crystal & space group & method & volume per atom [A^3/atom] \\
\hline
tetragonal RhAl$_2$Cu$_2$ & P4/m & DFT-LDA & 13 \\
monoclinic Mo$_2$Te$_3$S & Cm & rev-vdW-DF2 & 24 \\